Calculated properties

Mg₂Ru₂Si (space group P4/mbm, no. 127)
functional: r2SCAN meta-GGA
Ru 4d PDOS per atom integrated over occupied states: 7.8
E_F-referenced center of mass of the occupied Ru 4d partial DOS: -2.25 eV
Si 3p PDOS per atom integrated over occupied states: 3.0
E_F-referenced center of mass of the occupied Si 3p partial DOS: -3.63 eV

Pb4O2SCl2 (space group C2/m)
functional: r2SCAN+rVV10
electron effective mass along b: 0.23 m0
electron effective mass at 19° from the c axis: 0.24 m0
m_e* at 19° from the (100) plane normal: 0.56 m0

TaVP (space group P6̄2m, no. 189)
functional: r2SCAN meta-GGA
plasma frequency: 2.15 eV
v_F,rms: 2.61 ×10⁵ m/s
electrical resistivity times electron MFP: 29.7 ×10⁻¹⁶ Ω m²
min. plasma freq.: 1.98 eV
plasma frequency along the direction where it is highest: 2.44 eV
ρλ product along the best axis: 20.9 ×10⁻¹⁶ Ω m²

CsIO₄ (space group Pnma, no. 62)
functional: r2SCAN meta-GGA
d_NN(I–O): 1.77 angstrom
d_NN(Cs–O): 3.08 angstrom